Computed values

When Ga₄BAs₃Sb₂ (space group R3m) is calculated with PBEsol, the shear modulus (VRH average) is 35.31 GPa, the modulus of elasticity (Hill average) is 89.69 GPa, the C11 is 108.4 GPa, the C12 is 44.87 GPa, the C13 is 33.81 GPa and the C33 is 145.6 GPa.